[DFT (r2SCAN)] Sr4Zn4Sn18Ge in I-43m: net spin moment = 0.00 μB/atom
[r2SCAN+U] tetragonal Ni2MnF6 in #136: net spin moment = 0.00 μB/atom
[DFT (r2SCAN)] orthorhombic Sc6Ti2O13 in #38: crystallographic density Dx = 3.57 g/cm3, energy relative to competing phases = 10 meV per atom, cohesive energy (E_coh) = 7.04 eV/atom
[hybrid DFT (HSE06)] alpha-BiNbO4: lattice thermal conductivity κa at 300 K (Boltzmann transport, HSE06 hybrid functional) = 3.30 W m-1 K-1, HSE06-BTE κl ∥ b at 300 K = 2.90 W m-1 K-1, HSE06 κph(300 K) along the crystallographic c axis from the Peierls–Boltzmann equation = 2.50 W m-1 K-1, Λ50 at 300 K (phonon BTE, HSE06) = 8.0 nm, mean phonon thermal conductivity κph at 300 K for isotopically pure material (Boltzmann transport, HSE06) = 2.91 W m-1 K-1, relative contribution of four-phonon processes to the scattering of heat-carrying modes at 300 K, from the Boltzmann transport equation with HSE06 = 12.3 %
[DFT (r2SCAN)] tetragonal La5AuTe4 in #139: B0 = 58 GPa
[r2SCAN+rVV10] monoclinic KGaS2 in #15: net spin moment = 0.00 μB/atom
[r2SCAN+rVV10] monoclinic RbK2CoV2O8 in #12 (remark: the magnetic order is undecided): net spin moment = 0.29 μB/atom
[DD-r2SCANH with spin-orbit coupling] rhombohedral MgPtF6 in #148: calculated bandgap = 7.42 eV